Calculated properties

In<sub>3</sub>Ga<sub>4</sub>Sb<sub>2</sub>As<sub>5</sub> [#160] was studied in GGA-PBEsol, where its E<sub>form</sub> equals -0.16 eV atom⁻¹.
Within LDA, GaHF<sub>2</sub> [#123] is found to have a computed band gap E<sub>g</sub> of 1.01 eV.